Relaxed structures from a DFT study of C on Si's site next to C on Si's site in SiC (F-43m); 3C polytype

They can include metastable forms, forms that only their symmetry keeps from distorting, and reference structures, such as a clean host or a free molecule. Many lattices were held, and may come from another functional. Learned potentials proposed many of the starting structures, and made any amorphous part.

A supercell with the defect (110 C and 106 Si atoms, charge +1, net moment 1 μB), relaxed in HSE06:
216
Lattice="0 13.0701 0 -13.0701 0 0 0 0 13.0701" pbc="T T T"
C -13.053 0.033 0.033
Si -8.71 0.009 0.008
Si -4.357 0.002 0.002
Si -2.14 2.139 0.016
Si -6.53 2.181 0.001
Si -4.342 4.347 0.001
Si -8.721 4.351 0
Si -0.001 4.354 0.001
Si -10.892 6.53 0.002
Si -8.739 8.733 0.001
Si -10.933 10.945 0.043
Si -6.539 10.896 -0.001
C -12.091 1.001 1.001
C -1.081 7.66 1.047
C -3.197 9.841 1.04
C -0.949 12.116 0.959
C -7.619 1.093 1.093
C -3.267 1.089 1.089
C -9.823 3.253 1.091
C -5.44 3.269 1.089
C -1.09 3.268 1.09
C -11.984 5.447 1.087
C -7.628 5.448 1.088
C -3.261 5.452 1.083
C -9.811 7.629 1.086
C -5.433 7.641 1.08
C -11.991 9.809 1.081
C -7.632 9.809 1.085
C -9.791 11.991 1.108
C -5.444 11.982 1.085
Si -2.14 0.016 2.138
Si -13.057 10.936 2.142
Si -6.53 0.002 2.181
Si -8.718 2.179 2.178
Si -4.353 2.18 2.179
Si -0.015 2.159 2.159
Si -10.897 4.355 2.178
Si -6.534 4.359 2.177
Si -2.178 4.358 2.175
Si -13.068 6.55 2.161
Si -8.716 6.539 2.177
Si -4.352 6.542 2.172
Si -10.897 8.717 2.174
Si -6.534 8.72 2.171
Si -2.163 8.733 2.157
Si -8.708 10.896 2.186
Si -4.33 10.903 2.153
Si -10.921 13.068 2.156
C -1.083 9.833 3.237
C -3.238 11.987 3.237
C -9.823 1.091 3.253
C -5.44 1.089 3.269
C -1.09 1.09 3.268
C -11.985 3.252 3.252
C -7.625 3.268 3.268
C -3.265 3.268 3.268
C -9.807 5.448 3.267
C -5.443 5.451 3.265
C -1.088 5.453 3.256
C -11.985 7.63 3.261
C -7.625 7.631 3.265
C -3.257 7.637 3.251
C -9.807 9.806 3.264
C -5.433 9.811 3.251
C -11.98 11.984 3.267
C -7.619 11.984 3.273
Si -4.341 0.001 4.347
Si -0.004 4.35 4.349
Si -2.179 6.537 4.346
Si -4.356 8.717 4.346
Si -0.001 8.727 4.339
Si -2.174 10.898 4.342
Si -8.721 0.001 4.351
Si -0.001 0.002 4.354
Si -10.897 2.179 4.355
Si -6.534 2.178 4.359
Si -2.178 2.175 4.358
Si -8.716 4.358 4.358
Si -4.357 4.356 4.356
Si -10.897 6.539 4.355
Si -6.537 6.538 4.355
Si -8.718 8.717 4.357
Si -10.893 10.895 4.353
Si -6.529 10.895 4.358
C -11.984 1.087 5.447
C -7.628 1.088 5.448
C -9.807 3.267 5.449
C -11.985 5.446 5.446
C -7.627 5.449 5.449
C -3.265 5.445 5.445
C -5.447 7.629 5.443
C -1.09 7.628 5.434
C -11.985 9.804 5.441
C -3.267 9.807 5.436
C -9.808 11.982 5.446
C -5.434 11.982 5.449
C -1.091 11.98 5.442
C -3.261 1.083 5.452
C -5.443 3.265 5.451
C -1.088 3.255 5.453
C -9.81 7.631 5.451
C -7.635 9.808 5.453
Si -10.892 0.003 6.53
Si -13.068 2.161 6.55
Si -8.716 2.177 6.539
Si -4.352 2.172 6.541
Si -2.179 4.346 6.537
Si -10.897 4.356 6.539
Si -6.537 4.355 6.537
Si -8.719 6.539 6.538
Si -4.362 6.531 6.531
Si -0.01 6.533 6.533
Si -10.901 8.722 6.539
Si -6.544 8.715 6.535
Si -2.19 8.705 6.515
Si -4.353 10.887 6.538
Si -0.004 10.89 6.52
Si -6.535 13.069 6.544
Si -2.171 13.063 6.54
Si -8.733 10.898 6.551
C -9.811 1.086 7.629
C -5.433 1.08 7.641
C -11.985 3.261 7.63
C -7.625 3.265 7.631
C -3.257 3.251 7.637
C -5.447 5.443 7.629
C -1.09 5.434 7.629
C -9.81 5.451 7.631
C -11.989 7.638 7.638
C -7.638 7.633 7.633
C -3.271 7.621 7.622
C -5.453 9.805 7.625
C -1.099 9.793 7.608
C -11.987 11.978 7.612
C -7.641 11.982 7.64
C -3.248 11.975 7.644
C -1.081 1.047 7.661
C -9.848 9.814 7.663
Si -8.738 0.001 8.733
Si -10.896 2.175 8.717
Si -6.533 2.171 8.72
Si -2.163 2.157 8.733
Si -4.356 4.346 8.717
Si -0.001 4.339 8.726
Si -8.718 4.357 8.717
Si -10.901 6.539 8.722
Si -6.544 6.536 8.715
Si -2.19 6.515 8.705
Si -8.732 8.726 8.725
Si -4.375 8.705 8.704
Si -0.051 8.696 8.696
Si -2.189 10.844 8.702
Si -10.956 10.921 8.748
Si -6.545 10.895 8.72
Si -13.044 13.015 8.743
Si -4.337 13.06 8.737
C -3.197 1.04 9.841
C -11.99 1.081 9.809
C -7.631 1.085 9.809
C -1.083 3.237 9.833
C -9.807 3.264 9.806
C -5.433 3.251 9.811
C -11.985 5.441 9.804
C -3.267 5.436 9.807
C -7.635 5.453 9.808
C -5.453 7.625 9.805
C -1.099 7.608 9.793
C -9.848 7.663 9.814
C -7.641 9.813 9.813
C -3.281 9.795 9.795
C -9.861 11.987 9.849
C -5.447 11.98 9.807
C -12.176 9.917 9.917
C -0.961 11.781 9.923
C -0.255 10.624 10.625
Si -2.189 8.702 10.844
Si -10.933 0.043 10.945
Si -6.539 0 10.896
Si -13.057 2.142 10.935
Si -8.709 2.187 10.896
Si -4.33 2.154 10.903
Si -2.174 4.343 10.898
Si -10.893 4.353 10.894
Si -6.529 4.358 10.895
Si -4.353 6.538 10.887
Si -0.004 6.52 10.89
Si -8.733 6.551 10.897
Si -10.956 8.748 10.92
Si -6.545 8.72 10.894
Si -8.736 10.904 10.904
Si -4.365 10.892 10.892
Si -2.095 12.997 10.963
C -0.961 9.923 11.781
C -9.791 1.108 11.991
C -5.444 1.085 11.982
C -3.238 3.237 11.987
C -11.98 3.267 11.984
C -7.62 3.273 11.984
C -9.808 5.446 11.982
C -5.434 5.449 11.982
C -1.091 5.442 11.98
C -11.987 7.612 11.978
C -7.641 7.64 11.982
C -3.248 7.643 11.975
C -9.861 9.849 11.986
C -5.447 9.807 11.98
C -7.632 11.984 11.984
C -3.274 11.978 11.978
C -0.95 0.959 12.116
C -12.003 12.283 12.283
Si -13.044 8.743 13.014
Si -2.095 10.963 12.997
Si -10.921 2.157 13.068
Si -6.536 6.544 13.068
Si -2.171 6.54 13.063
Si -4.337 8.737 13.06
